crystal & symmetry & system & method & result \\
\hline
W$_2$MoCl$_6$ & Cmce & $\mathrm{H_{i}}$ defect & r2SCAN+rVV10, against HSE06's band edges & donor level below the CBM 1.74 eV; acceptor ionisation energy (E$_A$ − E$_V$) 2.09 eV; energy separation between the deepest defect level and the nearest band edge 1.74 eV; E$_f$(H_i⁺, E$_F$ = E$_{VBM}$) 0.26 eV \\
MgAs$_2$O$_6$ & P$\bar{3}$1m & $\mathrm{F_{i}}$ defect & r2SCAN, against HSE06's band edges & donor level below the CBM 2.46 eV; acceptor ionisation energy (E$_A$ − E$_V$) 2.83 eV; energy separation between the deepest defect level and the nearest band edge 2.46 eV \\
CuHgBe2GaTe5 & C2221 & interstitial H & r2SCAN+rVV10, against HSE06's band edges & donor level below the CBM 0.96 eV; acceptor ionisation energy (E$_A$ − E$_V$) 0.52 eV; energy separation between the deepest defect level and the nearest band edge 0.52 eV; E$_f$(H_i⁺, E$_F$ = E$_{VBM}$) 1.43 eV \\
NaRhS$_2$ & R$\bar{3}$m & $\mathrm{H_{i}}$ defect & r2SCAN, against HSE06's band edges & donor level below the CBM 0.66 eV; acceptor ionisation energy (E$_A$ − E$_V$) 1.58 eV; energy separation between the deepest defect level and the nearest band edge 0.66 eV \\